First-principles data

- α-cristobalite SiO2(101) surface with 4.9 single silanol groups per nm², band of the symmetric Si-C stretch of CH3 bonded to Si (mixed with the Si-N stretch of N bonded to two C and Si; one mode per cell) at the reacting site after the step O-H* + SiMe2(NMe2)2 → O-SiMe2(NMe2)* + HNMe2, cell area 1.6 nm²: PBEsol (remark: not checked against measurements; the product may have lower forms; less sure, as it couples to atoms that were held) absolute IR intensity A per cell (E-field perpendicular to the surface) 3.9 km/mol
- clean β-Si3N4(0001) surface, band of the twist of CH2 bonded to C and N (mixed with the wag of CH2 bonded to C and N; the higher in wavenumber of 2 such; 3 modes per cell) at the reacting site after the step Hf(NEtMe)4 → Hf(NEtMe)3* + NEtMe*, cell area 1.5 nm²: PBEsol (remark: not checked against measurements; the product may have lower forms) absolute IR intensity A per cell (E-field perpendicular to the surface) 1.0 km/mol
- clean Si(111)-2×2 with adatoms, band of the rock of CH3 bonded to Si (mixed with the wag of SiH2 bonded to C and Si; 2 modes per cell) at the reacting site after the step SiH3CH3(g) → SiH2CH3* + H* (at an adatom and the nearest rest atom (bare Si and bare Si)), cell area 1.5 nm²: PBEsol (remark: not checked against measurements; the product may have lower forms) absolute IR intensity A per cell (E-field perpendicular to the surface) 69 km/mol
- hydroxylated m-ZrO2(-111) with 4.5 bridging OH/nm², band of the rock of CH3 bonded to Si (mixed with the antisymmetric Si-C stretch of CH3 bonded to Si; the 3rd highest in wavenumber of 3 such; 2 modes per cell) at the reacting site after the step O-H* + SiMe3(NMe2) → O-SiMe3* + HNMe2, cell area 1.3 nm²: rev-vdW-DF2 (remark: not checked against measurements; the product may have lower forms) absolute IR intensity A per cell (E-field perpendicular to the surface) 0.1 km/mol
- AlN(0001), with NH2 on three in four of the top Al atoms and NH3 on the rest, band of the rock of NH2 bonded to Al (mixed with the torsion of NH2 bonded to Al; the 2nd highest in wavenumber of 3 such; 2 modes per cell), 1.0 nm² cell: PBEsol (remark: not checked against measurements; the slab has an unscreened polarization field) absolute IR intensity A per cell (E-field perpendicular to the surface) 0.0 km/mol
- bare Ru(0001), band of the antisymmetric Ru-N stretch of NH bonded to N and two Ru (mixed with the skeletal bend at NH bonded to N and two Ru; one mode per cell) at the reacting site after the step N2H4 → NHNH2* + H* (N2H4 dissociates at a bond to H), 1.0 nm² cell: PBEsol (remark: not checked against measurements; the product may have lower forms) absolute IR intensity A per cell (E-field perpendicular to the surface) 0.0 km/mol
- hydroxylated α-Al2O3(0001) surface with 15.3 bridging OH groups per nm², band of the Mo-F stretch of F bonded to Mo (one mode per cell) at the reacting site after the step O-MoF5* + H2O → O-MoF4(OH)* + HF (earlier: MoF6 binds at O-H and loses F as HF), cell area 1.4 nm²: PBEsol (remark: not checked against measurements; the product may have lower forms; rough, from few k-points) infrared intensity per cell, sum of the two in-plane polarizations 160 km/mol
- fluorinated rutile SnO2(110), with 4.7 terminal F and 4.7 bridging F per nm², band of the Sn-F stretch of F bonded to Sn (6 modes per cell), cell area 1.3 nm²: PBEsol (remark: not checked against measurements; rough, from few k-points) infrared intensity per cell, sum of the two in-plane polarizations 0.0 km/mol